DFT results

Task: estimate the r2SCAN+rVV10 result for monoclinic AgOs2O2Br6 in Cm.
Answer: CIE 1976 lightness 64, CIELAB a* -2, CIELAB b* 3 and CIELAB chroma C* 4

Task: estimate the r2SCAN result for Sr3Ag2Al9 in Immm.
Answer: CIE 1976 lightness 82, CIELAB a* 1, CIELAB b* -1 and CIELAB chroma C* 1

Task: estimate the r2SCAN result for Yb3GaC in Pm-3m.
Answer: CIE 1976 lightness 67, CIELAB a* 3, CIELAB b* 0.00 and CIELAB chroma C* 3

Task: estimate the r2SCAN result for rhombohedral Ba-Pd-Zn compound Ba2Pd2Zn15 in R-3m.
Answer: CIE 1976 lightness 86, CIELAB a* -2, CIELAB b* 3 and CIELAB chroma C* 4